DFT results

At the r2SCAN level, Rb2NaLiZn2O4 in Cm, no. 8 shows an average high-frequency dielectric constant of 3.278 and a polarization-averaged long-wavelength refractive index of 1.810.

At the HLE16 level, Al4GaN5 in Immm (-3.6% biaxial strain in the (001) plane) shows an average high-frequency dielectric constant of 5.065 and a polarization-averaged long-wavelength refractive index of 2.251.

According to PBEsol, Cd3MgSe3Te in P3m1, no. 156 (remark: doubtful) has an average high-frequency dielectric constant of 7.166, an average lattice thermal conductivity at 300 K of 4.780 W m-1 K-1, a lattice thermal conductivity κ_⊥ (normal to c) at 300 K of 5.131 W m-1 K-1, a c-axis κ_lat at 300 K of 4.079 W m-1 K-1, an average lattice thermal conductivity of the isotopically pure crystal at 300 K of 4.878 W m-1 K-1 and a polarization-averaged long-wavelength refractive index of 2.677.

At the r2SCAN level, AgInSO5 in C2/c, no. 15 shows an average high-frequency dielectric constant of 3.291 and a polarization-averaged long-wavelength refractive index of 1.814.

At the PBEsol level, Rb2CaSnO4 in P2/m shows an average high-frequency dielectric constant of 3.825 and a polarization-averaged long-wavelength refractive index of 1.956.

At the PBEsol level, SrCaO2 in P-4m2 shows an average high-frequency dielectric constant of 3.407, a polarization-averaged long-wavelength refractive index of 1.846 and a birefringence Δn (n_e − n_o) of 0.004.

At the LDA level, Na2PbHgCl6 in R3 (+1.5% uniaxial strain along [1-100]) shows an average high-frequency dielectric constant of 3.926 and a polarization-averaged long-wavelength refractive index of 1.981.

According to r2SCAN, Au2AsPO8 in C2, no. 5 has an average high-frequency dielectric constant of 3.934 and a polarization-averaged long-wavelength refractive index of 1.984.

At the PBEsol level, Cs2Mg2SbBi in P4mm (remark: doubtful) shows an average high-frequency dielectric constant of 8.758, an average lattice thermal conductivity at 300 K of 1.988 W m-1 K-1, a lattice thermal conductivity κ_⊥ (normal to c) at 300 K of 2.645 W m-1 K-1, a c-axis κ_lat at 300 K of 0.673 W m-1 K-1, an average lattice thermal conductivity of the isotopically pure crystal at 300 K of 2.017 W m-1 K-1 and a polarization-averaged long-wavelength refractive index of 2.959.

According to r2SCAN, Cd2SnO4 in Pbam (remark: doubtful) has an average high-frequency dielectric constant of 4.723 and a polarization-averaged long-wavelength refractive index of 2.173.

According to PBEsol, Mg4Zn2S4TeSe in Cm, no. 8 has an average high-frequency dielectric constant of 5.221 and a polarization-averaged long-wavelength refractive index of 2.285.

At the PBEsol level, Sr2ZnCdO2Te2 in Cm, no. 8 shows an average high-frequency dielectric constant of 6.089 and a polarization-averaged long-wavelength refractive index of 2.468.